Calculated properties

BeCu2GeSe2S2 (space group C2)
functional: PET-OMAD-S (machine-learned potential)
formation energy from the elements: -0.4 eV/atom

tetragonal Si1 Sn1 Ti2 (space group I-4m2, No. 119)
functional: r²SCAN
formation energy from the elements: -0.4 eV/atom

trigonal Cd4 Se1 Te5 Zn2 (space group P3m1, No. 156)
functional: r²SCAN
formation energy from the elements: -0.6 eV/atom

rhombohedral Nb1 Ta2 W4 (space group R-3m, No. 166)
functional: HSE
formation energy from the elements: -0.1 eV/atom

La3LuO6 (space group P3m1)
functional: GGA-PBEsol
formation energy from the elements: -3.4 eV/atom

SrPbCd2O2S2 (space group P3m1)
functional: mBEEF
remark: doubtful: it includes the strain energy of another functional's geometry
formation energy from the elements: -1.4 eV/atom

rhombohedral Cs3 F6 Rh1 (space group R-3, No. 148)
functional: PET-MAD-S 1.6 (machine-learned potential)
formation energy from the elements: -2.6 eV/atom

MgPt6Cu (space group Fm-3m)
functional: LDA
formation energy from the elements: -0.3 eV/atom

tetragonal Al3 Si1 Sr1 (space group I4mm, No. 107)
functional: r²SCAN
formation energy from the elements: -0.3 eV/atom

FrPtClF5 (space group Cm)
functional: GGA-PBEsol
formation energy from the elements: -1.6 eV/atom

TiZr3Nb2N6 (space group P-6m2)
functional: GGA-PBEsol
formation energy from the elements: -1.7 eV/atom

TaNi4Cu (space group F-43m)
functional: optB86b-vdW
formation energy from the elements: -0.2 eV/atom

tetragonal As1 Bi1 In2 (space group I-42d, No. 122)
functional: GGA-PBEsol
formation energy from the elements: -0.1 eV/atom

triclinic As2 O1 S2 (space group P1, No. 1)
functional: LDA
remark: doubtful: it includes the strain energy of another functional's geometry
formation energy from the elements: -0.5 eV/atom

monoclinic Ag3 As2 Au1 Cs1 Rb1 (space group Cm, No. 8)
functional: r²SCAN
formation energy from the elements: -0.3 eV/atom

tetragonal Au1 B1 Hg2 Se4 (space group I-4, No. 82)
functional: HSE
formation energy from the elements: -0.1 eV/atom